Crystal; Symmetry; Functional; Remark; Result
CdAu2NaGe2; Imm2, no. 44; PBEsol; -; lowest optical phonon at the zone centre (negative if imaginary) 41.49 cm⁻¹
Cu6Ni; C2/m, no. 12; MACE-MPA-0 (machine-learned potential); -; lowest optical phonon at the zone centre (negative if imaginary) 104.5 cm⁻¹
CrAgSeTe; R3m, no. 160; PET-OMat-S (machine-learned potential); -; lowest optical phonon at the zone centre (negative if imaginary) 23.21 cm⁻¹
InSc5N6; C2/m, no. 12; PBE; -; "lowest optical phonon at the zone centre (negative if imaginary) 149.9 cm⁻¹; mean electronic relative permittivity 9.973"
Ga4TeSe2S; P2/m, no. 10; PET-OMat-S+D3(BJ) (machine-learned potential); -; lowest optical phonon at the zone centre (negative if imaginary) 15.84 cm⁻¹
Sn3CuAu2; P-3m1, no. 164; PET-OMAD-S (machine-learned potential); -; lowest optical phonon at the zone centre (negative if imaginary) 32.79 cm⁻¹
YLuPCl; R3m, no. 160; PET-OMAD-S (machine-learned potential); doubtful: it relaxed to a cell whose proportions differ from the given one's by over 8%; lowest optical phonon at the zone centre (negative if imaginary) 91.78 cm⁻¹
In3Ga2P2As3; R3m; PBE; -; lowest optical phonon at the zone centre (negative if imaginary) 34.62 cm⁻¹
TiZrP2Cl2; Pm, no. 6; MACE-MPA-0+D3(BJ) (machine-learned potential); -; lowest optical phonon at the zone centre (negative if imaginary) 83.21 cm⁻¹
VTaN2; Imm2, no. 44; MACE-MPA-0 (machine-learned potential); -; lowest optical phonon at the zone centre (negative if imaginary) 174.7 cm⁻¹
GeBiSbTe4; R3m, no. 160; LDA; -; lowest optical phonon at the zone centre (negative if imaginary) 36.50 cm⁻¹
BiSc2O4Br; P4/mmm, no. 123; MACE-MPA-0 (machine-learned potential); -; lowest optical phonon at the zone centre (negative if imaginary) 27.77 cm⁻¹
AlIn2P2Sb; Imm2, no. 44; PBEsol; -; lowest optical phonon at the zone centre (negative if imaginary) 49.93 cm⁻¹
Sn8AuPd; C222, no. 21; PBEsol; -; lowest optical phonon at the zone centre (negative if imaginary) 38.91 cm⁻¹
MnCdSSe; R3m, no. 160; SevenNet-l3i5 (machine-learned potential); not the ground state; lowest optical phonon at the zone centre (negative if imaginary) 56.66 cm⁻¹
InAlO3; R3c; SevenNet-l3i5 (machine-learned potential); -; lowest optical phonon at the zone centre (negative if imaginary) 145.3 cm⁻¹
InSc2Y2N5; C2/m, no. 12; PET-OMat-S+D3(BJ) (machine-learned potential); -; lowest optical phonon at the zone centre (negative if imaginary) 119.7 cm⁻¹
BiSbSeTe2; R3m, no. 160; LDA; -; lowest optical phonon at the zone centre (negative if imaginary) 48.94 cm⁻¹
Cu2BaPAs; I4mm, no. 107; PET-MAD-S 1.6 (machine-learned potential); -; lowest optical phonon at the zone centre (negative if imaginary) 51.73 cm⁻¹
GaVSb; P3112, no. 151; PET-OMat-S (machine-learned potential); -; lowest optical phonon at the zone centre (negative if imaginary) 85.66 cm⁻¹
InSc4N5; C2/m, no. 12; PBEsol; -; lowest optical phonon at the zone centre (negative if imaginary) 127.6 cm⁻¹
Li4GeSiS6; Cm, no. 8; MACE-MPA-0 (machine-learned potential); -; lowest optical phonon at the zone centre (negative if imaginary) 78.98 cm⁻¹
CoCu; P2/m; MEAM (force field); -; lowest optical phonon at the zone centre (negative if imaginary) 91.98 cm⁻¹
TiHfGe2Si2; C2, no. 5; PET-OMat-S (machine-learned potential); -; lowest optical phonon at the zone centre (negative if imaginary) 105.5 cm⁻¹